{"formula": "near-interface H_i at the Al0.25Ga0.75N(0001)/Al2O3 interface", "case": "Al2O3/Al0.25Ga0.75N(000-1) (N face) interface 2, 0.9 Å into the Al0.25Ga0.75N, 1 N bonded at q = +1, 2 Al bonded at q = -1", "xc": "HISS", "remark": "one site in one model; one charge is only metastable; the H stays a proton, with its electrons on the stack's own atoms; the same calculation in HSE06 missed its lab check", "trap energy ET − EV for the +1/0 transition, with respect to the Al0.25Ga0.75N valence band [eV]": 5.32}
{"formula": "SiH2I2 on the Si-terminated (10-12) surface of NbSi2 precovered with 5.2 I/nm²", "case": "supercell area of 1.53 nm²", "xc": "r2SCAN+rVV10//rev-vdW-DF2", "remark": "the same calculation in rev-vdW-DF2 missed its lab check on clean surfaces; the surface itself rearranges", "adsorption energy E_ads (negative = bound) [eV]": -0.71}
{"formula": "reaction Ru(EtCp)2* → Ru(EtCp)* + (EtCp)* on Al-terminated RuAl(100) precovered with 1.9 CH3CH(CH2)CH3 per nm²", "case": "supercell area of 1.61 nm²", "xc": "harmonic transition-state theory on RPBE//rev-vdW-DF2", "remark": "the path may rise further; only an estimate, as no saddle converged; may be too fast, as any rise to the separated fragments isn't counted; the reactant is unbound in this method, so this means little", "log10 k_fwd (s⁻¹) at 200 °C": -25.5, "log10 k_fwd (s⁻¹) at 300 °C": -19.0, "log10 k_fwd (s⁻¹) at 400 °C": -14.3}
{"formula": "reaction Rh(EtCp)(cod)* + O* → Rh(cyclo[CH2CH2CHCHCH2CHCHCH])(EtCp)* + OH* on Rh(111) precovered with 7.6 O per nm²", "case": "1.57 nm² cell, cod: 1,5-cyclooctadiene", "xc": "r2SCAN+rVV10//rev-vdW-DF2", "remark": "the same calculation in rev-vdW-DF2 missed its lab check on clean surfaces' barriers; includes a transfer of charge that depends on the cell, and is probably overstated; the layer has a lower arrangement that the search missed; the layer rearranges into a higher form than its reference, and a lower one may exist; the search may have missed a lower arrangement of the layer; the slab's lower magnetic state isn't used", "Ea relative to separately adsorbed reactants [eV]": 0.91}
{"formula": "N_O with added H near the a-Al2O3/a-In3GaZn2O8 interface", "case": "z = 6.9 Å into amorphous In3GaZn2O8, with z = 0 at interface 1", "xc": "HSE06", "remark": "one site in one model; its depth differs with its charge", "net magnetic moment (spin only) in charge state +6 [μ_B]": 0.00}
{"formula": "W-substituted 2H-MoSe2 (P63/mmc, 4.17% of Mo replaced, N_W = 6.7×10²⁰ cm⁻³)", "case": "bulk layered material, ordered neutral dopants, lattice constants fixed at pristine r2SCAN+rVV10 values, SOC neglected", "xc": "HSE06 on r2SCAN+rVV10 geometries", "remark": "not checked against measurements", "number of free carriers per dopant atom in the host bands": 0.00, "calculated energy gap of the pure host crystal [eV]": 1.388, "calculated Eg between filled and empty bands (doped supercell, sampled k-points) [eV]": 1.390}
{"formula": "ordered AlSb0.75As0.25", "sg": "No. 215", "case": "Ba_Al, ordered alloy, under the most favorable growth conditions for the defect, Δμ_Ba = -2.43 eV and Δμ_Al = -0.35 eV relative to the elemental phases", "xc": "r2SCAN+rVV10 with HSE06 band edges", "remark": "not converged with the cell's size; the defect may not keep this charge in a larger cell; not checked against measurements", "defect formation energy of the +2 charge state for EF at the valence band edge [eV]": 2.78}
{"formula": "O vacancy with added H near the amorphous La2O3/amorphous HfO2 interface", "case": "z = 0.5 Å into amorphous HfO2, with z = 0 at interface 1", "xc": "HSE06", "remark": "one site in one model; the passivant doesn't stay bonded at the defect", "net magnetic moment (spin only) in charge state +3 [μ_B]": 0.00, "shortest bond length of the H atom, to O, charge state +3 [angstrom]": 1.007, "IAO charge of the H atom, charge state +3 [e]": 0.35}
{"formula": "wurtzite AlN", "sg": "P63mc", "case": "B on Al's site next to B on Al's site, charge +1, spin 1/2, about C1 symmetry, nucleus: Al with 4 N at 1.87 to 1.94 Å, 1.94 Å from the atom with the most spin", "xc": "HSE06", "remark": "the isotropic part lacks core polarization", "isotropic hyperfine parameter a for ²⁷Al [MHz]": -27.2, "b(²⁷Al) = (A∥ − A_iso)/2 [MHz]": 0.84}
{"formula": "Rh(CH2CHCH2)(CO) adsorbed on Al/Rh-terminated RhAl(110) precovered with 4.0 Al(CH3) per nm²", "case": "1.01 nm² cell", "xc": "rev-vdW-DF2", "shortest Rh-Al distance (adsorbate Rh, surface Al) [angstrom]": 2.46, "shortest Rh-Rh bond length at the adsorbate/surface interface [angstrom]": 2.73, "shortest C-Rh distance (adsorbate C, surface Rh) [angstrom]": 2.05, "length of the longest Rh-C bond within the adsorbed species [angstrom]": 2.25, "longest intra-adsorbate C-C bond length [angstrom]": 1.42, "C–O bond distance in the adsorbate [angstrom]": 1.19}
{"formula": "elementary step *SiHCH3 → *SiCH3 + *H on the Si/Ti-terminated (131) facet of TiSi2 (C54 structure, a < b < c)", "xc": "rev-vdW-DF2", "remark": "this method missed its lab check", "intrinsic activation energy of the surface step, from the adsorbed reactant [eV]": 0.32}
{"formula": "Ni(acac)2 adsorbed on Ni/Si-terminated NiSi(111) precovered with 3.9 CH3 per nm²", "case": "1.54 nm² cell, acac: acetylacetonate", "xc": "optB88-vdW//rev-vdW-DF2", "remark": "the same calculation in rev-vdW-DF2 missed its lab check on clean surfaces", "adsorption energy E_ads (negative = bound) [eV]": -1.58, "shift in adsorption energy vs. the clean surface (positive if weaker) [eV]": 1.07}
{"formula": "distorted cubic TaN(100) without adsorbates", "case": "S atom (bonded to 2 C, and to Ta of the surface) of intact adsorbed thiophene, surface concentration Γ = 0.65 nm⁻²", "xc": "PBEsol ΔSCF on r2SCAN+rVV10 geometries", "remark": "not checked against measurements; the thin slab distorts; the surface is metastable, as it has a lower form; the slab is probably too thin, so it may be 0.4 eV off", "core-level S 2p3/2 binding-energy shift (relative to S bonded to 2 C in gaseous thiophene, after adding the adsorbate-free surface's work function) [eV]": -2.99}
{"formula": "RuCp2 adsorbed on Ru(10-11)", "xc": "detailed balance with unit sticking on r2SCAN+rVV10//rev-vdW-DF2", "remark": "the same calculation in rev-vdW-DF2 missed its lab check on binding energies", "log₁₀ of the desorption rate coefficient in s⁻¹ at 200 °C": -0.9}
{"formula": "substitutional titanium on the tungsten sublattice of a suspended 2H-WSe2 monolayer at 2% compressive biaxial strain", "xc": "HSE06", "favored charge state with the Fermi energy at the gap centre [e]": -1, "most positive thermodynamically stable charge [e]": 0.00, "q_min (stable charge states) [e]": -2}
{"formula": "B1 TaC", "case": "vacancy-mediated zirconium diffusion on the tantalum sublattice, path: the lowest for long-range travel", "xc": "PBEsol", "remark": "not checked against measurements", "Em [eV]": 5.63}